Calculated properties

compound, symmetry, functional, result
eta-Al2NiOTi3, -, r2SCAN, interband contribution to ε_2 at 3 eV 15; interband contribution to ε_2 at 5 eV 10
Pd6Cu2Si, P42/mnm, r2SCAN, interband contribution to ε_2 at 0.5 eV 105; interband contribution to ε_2 at 0.75 eV 63; interband contribution to ε_2 at 1 eV 42; interband contribution to ε_2 at 1.25 eV 31; interband contribution to ε_2 at 1.5 eV 24; interband contribution to ε_2 at 2 eV 18
Au2YZn3, "P6/mmm, No. 191", r2SCAN, interband contribution to ε_2 at 3 eV 12; interband contribution to ε_2 at 5 eV 8.2
Rh2V3, "I4/mmm, No. 139", r2SCAN, interband contribution to ε_2 at 3 eV 24; interband contribution to ε_2 at 5 eV 11
Mo3Se3Tl, "P6_3/m, No. 176", r²SCAN+rVV10, interband contribution to ε_2 at 3 eV 16; interband contribution to ε_2 at 5 eV 14
Ge3MoNi12, "P4/mmm, No. 123", r2SCAN, interband contribution to ε_2 at 0.5 eV 49; interband contribution to ε_2 at 0.75 eV 52; interband contribution to ε_2 at 1 eV 52; interband contribution to ε_2 at 1.25 eV 64; interband contribution to ε_2 at 1.5 eV 53; interband contribution to ε_2 at 2 eV 30
MgMoRh6, "P4/mmm, No. 123", r2SCAN, interband contribution to ε_2 at 0.5 eV 82; interband contribution to ε_2 at 0.75 eV 72; interband contribution to ε_2 at 1 eV 75; interband contribution to ε_2 at 1.25 eV 64; interband contribution to ε_2 at 1.5 eV 53; interband contribution to ε_2 at 2 eV 45
CCoSiTh, "P4/nmm, No. 129", r2SCAN, interband contribution to ε_2 at 3 eV 9.6; interband contribution to ε_2 at 5 eV 7.6
BaNiZn11, "C2/m, No. 12", r2SCAN, interband contribution to ε_2 at 0.5 eV 118; interband contribution to ε_2 at 0.75 eV 64; interband contribution to ε_2 at 1 eV 48; interband contribution to ε_2 at 1.25 eV 38; interband contribution to ε_2 at 1.5 eV 30; interband contribution to ε_2 at 2 eV 29
AgBaGeIr, "P4/nmm, No. 129", r2SCAN, interband contribution to ε_2 at 3 eV 7.1; interband contribution to ε_2 at 5 eV 5.3
LaScRhSi2, I-4m2, r2SCAN, interband contribution to ε_2 at 0.5 eV 34; interband contribution to ε_2 at 0.75 eV 29; interband contribution to ε_2 at 1 eV 22; interband contribution to ε_2 at 1.25 eV 13; interband contribution to ε_2 at 1.5 eV 14; interband contribution to ε_2 at 2 eV 25
Pt2Y2Zn15, "R-3m, No. 166", r2SCAN, interband contribution to ε_2 at 0.5 eV 114; interband contribution to ε_2 at 0.75 eV 84; interband contribution to ε_2 at 1 eV 53; interband contribution to ε_2 at 1.25 eV 34; interband contribution to ε_2 at 1.5 eV 24; interband contribution to ε_2 at 2 eV 15
Cu2Mg2Sr, "C2/m, No. 12", r2SCAN, interband contribution to ε_2 at 0.5 eV 86; interband contribution to ε_2 at 0.75 eV 52; interband contribution to ε_2 at 1 eV 35; interband contribution to ε_2 at 1.25 eV 22; interband contribution to ε_2 at 1.5 eV 13; interband contribution to ε_2 at 2 eV 6.5
black P, -, r²SCAN+rVV10, interband contribution to ε_2 at 0.5 eV 2.2; interband contribution to ε_2 at 0.75 eV 1.6; interband contribution to ε_2 at 1 eV 1.4; interband contribution to ε_2 at 1.25 eV 1.4; interband contribution to ε_2 at 1.5 eV 1.5; interband contribution to ε_2 at 2 eV 3.6
AlInSc2, "P4/mmm, No. 123", r2SCAN, interband contribution to ε_2 at 0.5 eV 46; interband contribution to ε_2 at 0.75 eV 40; interband contribution to ε_2 at 1 eV 26; interband contribution to ε_2 at 1.25 eV 17; interband contribution to ε_2 at 1.5 eV 18; interband contribution to ε_2 at 2 eV 17
BaIr3Ge2, P6/mmm, r2SCAN, interband contribution to ε_2 at 3 eV 9.3; interband contribution to ε_2 at 5 eV 6.1